{"compound": "high quartz (silica)", "method": "BLYP+D3(BJ)", "energy difference ΔE with respect to the P1 phase [meV per atom]": -81.46}